Compound, Case, Functional, Remark, Electronic energy of the product complex relative to the separated reactants [kJ/mol]
splitting of Si(CH3)F2–OSiH3 (a cluster mimicking low-k organosilica) at the Si–O bond by HF under aqueous conditions, "3 further explicit waters, etchant at 1 mol/L, associative path", ωB97M-V/SMD//B3LYP-D4, this method missed its lab check, -21.2